α-mercurous molybdate [C2/c], under uniaxial strain of +1.6% in the [001] direction
functional: HSE06@PBE
remark: doubtful: the k-points may have missed a band edge, or a crossing of bands
computed band-gap energy: 2.60 eV

3C-SiC [F-43m], +1.5% biaxial strain in the (111) plane
functional: PBEsol
computed band-gap energy: 1.17 eV
measured: unstrained SiC (β (cubic, 3C), F-43m): band gap 2.3 eV

Al8Te2Se5S [Pm], on the lattice of Ga8Te2Se5S
functional: HSE06
computed band-gap energy: 1.42 eV

MgCd2ZnS4 [P3m1], -2.4% uniaxial strain along [11-20]
functional: HSE06@PBE
computed band-gap energy: 2.56 eV

ScTeCl, isolated sheet
functional: r²SCAN
computed band-gap energy: 1.36 eV

thortveitite-type cadmium pyroarsenate, -0.75% biaxial strain parallel to (001)
functional: HSE06@PBE
computed band-gap energy: 3.25 eV

Pd3IrPt2Ge3 [Pm], +3% biaxial strain in the (010) plane
functional: PBEsol+SOC
computed band-gap energy: 0.00 eV

2H-tin disulfide
functional: GLLB-SC
computed band-gap energy: 2.29 eV
measured: band gap 2.22 eV (CdI2 type, single crystal, 300 K, indirect, allowed transitions, optical absorption)

MgCd2HgS4 [P1], P1 order with 56% unlike pairs
functional: HSE06@PBE
computed band-gap energy: 2.10 eV

tetragonal Pd3Fe2Mn [P4/mmm], [001]–[100] shear strain: +4.5%
functional: PBE
computed band-gap energy: 0.00 eV

tetragonal AlGa4N5 [I-4]
functional: HSE06@PBE
computed band-gap energy: 3.52 eV
measured: Al0.2Ga0.8N (alloy, P63mc): optical gap 3.88 eV (film, 298 K, n-type, on sapphire, transmission cut-off near 320 nm, optical transmission)

Zn2AsF [R3m]
functional: PBEsol
computed band-gap energy: 0.00 eV

corundum-type Ta2Mg4O9, +1.5% biaxial strain parallel to (11-20)
functional: HSE06@PBE
computed band-gap energy: 6.18 eV

TiZr2S3Se3, isolated sheet
functional: HSE06
computed band-gap energy: 1.13 eV

ScGaAl6N8 [C2/m], +0.75% biaxial strain in the (100) plane
functional: AM05
computed band-gap energy: 2.56 eV

zincblende zinc sulfide [F-43m]
functional: PW91
computed band-gap energy: 1.99 eV
measured: band gap 3.68 eV (zinc blende, direct, bulk)

trigonal MgCdSSe [P3m1]
functional: LDA
computed band-gap energy: 1.49 eV

monoclinic ScGa3O6 [Cm]
functional: PBEsol
computed band-gap energy: 2.70 eV

cubic Co3Mn [Pm-3m]
functional: optB88-vdW
remark: doubtful
computed band-gap energy: 0.00 eV

AgCu5Cl6 [P3m1], -0.75% uniaxial strain along [11-20]
functional: LDA
computed band-gap energy: 0.37 eV

monoclinic CuAgNi4Sb2 [Pm]
functional: AM05
computed band-gap energy: 0.00 eV

tetragonal NiFe2 [I4/mmm], initial structure: Fmmm
functional: PBE
computed band-gap energy: 0.00 eV

monoclinic NiCo2ZrGe4 [Pm], constrained to the ZrPt2NiGe4 lattice
functional: PBEsol
computed band-gap energy: 0.00 eV

monoclinic Zr8CN7 [C2/m], under uniaxial strain of +3.6% in the [100] direction
functional: optB88-vdW
computed band-gap energy: 0.00 eV